Formula	Case	Method	Mean BEC of Pr [e]	Mean BEC of Hf [e]	Mean BEC of Zr [e]	Mean BEC of O [e]
Pr-substituted polar orthorhombic Hf0.5Zr0.5O2 with Pr on 6.25% of cation sites and 1.56% of the O sites vacant to compensate it	stress-free, Hf15Zr15Pr2O63 SQS supercell, one configuration	r2SCAN+rVV10	4.18	5.23	5.29	-2.64